Simulation summary

| formula | symmetry | system | method | remark | result |
|---|---|---|---|---|---|
| HfSnO4 | #141 | - | AM05 | doubtful: it includes the strain energy of another functional's geometry | energy of formation -2.33 eV/atom |
| CuPt-ordered In0.5Ga0.5As(11-20) surface | #160 | 4.2 Å thin film | PBEsol+D3 | doubtful: it includes the strain energy of another functional's geometry | surface energy 0.61 J/m2 |
| Al2NP | P3m1 | - | PET-OMat-S (machine-learned potential) | - | volume 15.2 Å³/atom |
| ordered Ga0.5Al0.5Sb(0 1 0) surface | #8 | 4.4 Å thin film | HSE06@PBE | - | ionization energy 5.30 eV |
| SnSi3 | P3m1 | Sb substituting for Sn, 1 in 9 | DFT (LDA) | doubtful: it includes the strain energy of another functional's geometry | substitution energy 0.46 eV |
| TaZrS4 | #10 | - | r²SCAN+D3(BJ) | - | lattice constant a 5.873 Å; lattice constant b 3.492 Å; lattice constant c 6.091 Å |
| Hf2N2O(0 0 1) surface | #15 | 9.6 Å thin film | SevenNet-l3i5 (machine-learned potential) | - | surface energy 1.38 J/m2 |
| LaFe4P12 | Im-3 | neutral La-on-Fe antisite, 34-atom cell, from the pure elements | DFT-PBE | doubtful: it includes the strain energy of another functional's geometry | defect formation energy 5.76 eV |
| ordered HgSe0.4Te0.6(1 0 0) surface | #5 | 10.3 Å thin film | revPBE | doubtful: the cells may differ in a second way, such as a distortion that only some of them made, so their differences needn't come from the stated change | ionization energy 5.27 eV |
| PdPt2Au2Ag | Amm2 | - | DFT-PBEsol | - | density of states within about 0.4 eV of the Fermi level 0.576 states/eV per atom; energy of mixing from Pt3Au2Ag and Pd3Au2Ag in the Amm2 structure 6.491 meV/atom |
| CoNiGeSi | Pmm2 | (110) surface, 6.7 Å film | DFT-PBEsol | - | density of states within about 0.2 eV of the Fermi level 0.686 states/eV per atom |
| Sb4Ga2Se6Te3 | Cm | sheet, 1 layer | PBE+D3(BJ) | - | mean electron mass 0.42 m_e |
| LiSrTiH6 | #216 | neutral missing titanium atom, supercell size: 36 atoms | DFT-PBEsol | - | mean outward shift of the defect site's first shell of neighbours 0.206 Å; largest shift of a host atom 0.523 Å |
| Ti4CN | Cmmm | (100) surface, 7.1 Å film | DFT-PBE | - | work function 3.63 eV |
| AgCuSn(1 0 0) surface | #139 | 4.1 Å thin film | DFT-PBEsol | - | density of states within about 0.2 eV of the Fermi level 0.518 states/eV per atom |
| SrCaIr3O8 | R3m | Cl substituting for O (site 3 of 4), 1 in 16 | DFT-PBE | doubtful: it includes the strain energy of another functional's geometry | substitution energy 1.97 eV |
| InGaAlAs3 | - | (10-10) film, about 7 Å thick (on the ordered crystal's own axes), with Sb for the outermost As | DFT-PBEsol | - | calculated band gap 0.15 eV |
| Na3Cl2I | #164 | substitutional sulfur impurity at the iodine site, substituted fraction x = 1/4 | DFT-PBE | - | lattice constant a 4.135 Å; lattice constant c 10.41 Å; mean distance from the doped site to its 6 nearest neighbours 2.968 Å; change in volume per atom -3.682 % |
| MgCdZn2O4 | Cm | - | MACE-MPA-0 (machine-learned potential) | without LO-TO splitting | top optical phonon 521 cm-1 |
| molybdenum diboride(10-10) surface | #194 | 7.6 Å thin film | PET-OMAD-S (machine-learned potential) | - | surface energy 3.11 J/m2 |
| Mg4SnSi | P4/mmm | - | DFT-PBE | - | density of states within about 0.4 eV of the Fermi level 0.111 states/eV per atom; highest zone-centre vibration of the computed cell 301.5 cm⁻¹ |
| tetragonal lanthanum orthovanadate(1 1 0) surface | - | 7.9 Å thin film | DFT (r2SCAN) | - | surface energy 0.77 J/m2 |
| ZrSnS4 | #10 | free-standing 2D crystal, 2 layers thick | HSE03 | - | ionization energy 7.05 eV |
| IrO2 | P42/mnm | (110) surface, 6.3 Å film | DFT-PBE | - | density of states within about 0.2 eV of the Fermi level 0.660 states/eV per atom |
| ordered WS1.5Se0.5 | #156 | - | r²SCAN+rVV10 | - | calculated widest gap near the Fermi level 0.922 eV; calculated gap between filled and empty levels 0.922 eV |
| Co3Al8(1 0 0) surface | #12 | 4.0 Å thin film | DFT (LDA) | - | surface energy 1.72 J/m2 |
| BaNiS2 | #129 | substitutional aluminum impurity at the nickel site, 25% Al-doped | DFT (r2SCAN) | - | density of states within about 0.4 eV of the Fermi level 0.234 states/eV per atom; spin polarisation near the Fermi level -42.08 %; net spin moment of the cell 3.729 μB; largest spin moment on one atom 1.087 μB |
| ordered MoS0.25Se1.75 | #156 | neutral molybdenum self-interstitial, 36-atom cell, chemical potentials of the pure elements | rVV10 | doubtful | defect formation energy 4.58 eV |
| ordered ZrSe1.5Te0.5 | #8 | free-standing 2D crystal, 2 layers thick | DFT-PBE | - | work function 5.03 eV |
| Ge3Si7 | Imm2 | - | optB88-vdW | - | bulk modulus 78 GPa |
| SrHfSe6 | - | neutral missing selenium atom (13-fold site) in a sheet, 32-atom cell, chemical potentials of the pure elements | DFT (r2SCAN) | doubtful: it includes the strain energy of another functional's geometry | defect formation energy 1.46 eV |
| TaMoS2Se2 | #156 | substitutional phosphorus impurity at the selenium site (next to 3 Mo), substituted fraction x = 1/8 | rVV10 | - | density of states within about 0.4 eV of the Fermi level 0.473 states/eV per atom |